* BaAu2Sn (space group R-3m), (11-20) surface, 11.9 Å film: r2SCAN+SOC (remark: doubtful: it includes the strain energy of another functional's geometry) surface energy γ 0.61 J m-2
* Cd2SSe (space group #122), (110) face, 8.4 Å film: vdW-DF-cx (remark: doubtful: it includes the strain energy of another functional's geometry) surface energy γ 0.49 J m-2
* IrCoNi2Al4 (space group #107), (100) face, 8.0 Å film: PET-OMat-S (machine-learned potential) surface energy γ 1.73 J m-2
* Mg6Si2N (space group #225), (111) face, 4.9 Å film: HSE06 (remark: doubtful: it includes the strain energy of another functional's geometry) surface energy γ 0.79 J m-2
* AgCuTl2Cl6 (space group #139), (100) face, 13.7 Å film: optPBE-vdW (remark: doubtful: it includes the strain energy of another functional's geometry) surface energy γ 0.33 J m-2
* BaTeSe2 (space group #15), (001) face, 14.4 Å film: PBEsol surface energy γ 0.29 J m-2
* LaRuSi2 (space group P21/m), (010) surface, 10.2 Å film: PET-MAD-S 1.6 (machine-learned potential) surface energy γ 1.48 J m-2
* B5N4P (space group #82), (100) face, 12.1 Å film: r²SCAN surface energy γ 3.64 J m-2
* Cr2Al3 (space group #213), (110) face, 9.1 Å film: r²SCAN surface energy γ 2.35 J m-2
* Cd3S2Se (space group #43), (010) face, 6.3 Å film: r²SCAN surface energy γ 0.44 J m-2
* Ni2Cu (space group I41/amd), (101) surface, 10.3 Å film: PBEsol surface energy γ 2.53 J m-2
* Sc3AsTe (space group #11), (100) face, 12.8 Å film: r2SCAN+SOC surface energy γ 0.97 J m-2
* CrGa2Sb2 (space group Ibam), (010) surface, 11.7 Å film: LDA (remark: doubtful: it includes the strain energy of another functional's geometry) surface energy γ 0.59 J m-2
* LaAg8Te6 (space group #148), (10-11) face, 12.6 Å film: PBEsol surface energy γ 0.33 J m-2
* YScIn2N4 (space group I-4m2), (100) surface, 4.7 Å film: vdW-DF3-opt1 (remark: doubtful: it includes the strain energy of another functional's geometry) surface energy γ 1.07 J m-2
* BaCuAs (space group #109), (100) face, 4.4 Å film: PBEsol surface energy γ 0.72 J m-2
* L12 TaRh3, (111) face, 8.9 Å film: PET-OMAD-S (machine-learned potential) surface energy γ 2.33 J m-2
* LaCoC2 (space group #9), (010) face, 5.4 Å film: MACE-MPA-0 (machine-learned potential) surface energy γ 1.27 J m-2
* CaSn2Te3 (space group #71), (010) face, 9.4 Å film: HSE06 surface energy γ 0.27 J m-2
* Ta2Ti3C5 (space group #71), (001) face, 7.7 Å film: PET-OMAD-S (machine-learned potential) surface energy γ 3.60 J m-2
* Ru6Pt (space group #12), (100) face, 13.3 Å film: vdW-DF3-opt2 (remark: doubtful: it includes the strain energy of another functional's geometry) surface energy γ 3.08 J m-2
* Sc2TiRh3 (space group #123), (101) face, 11.9 Å film: MACE-MPA-0 (machine-learned potential) surface energy γ 1.84 J m-2
* TaW2Mo4 (space group #8), (010) face, 6.3 Å film: PET-OMAD-S (machine-learned potential) surface energy γ 3.74 J m-2
* BaMnPtO6 (space group #149), (11-20) face, 5.1 Å film: r²SCAN surface energy γ 0.85 J m-2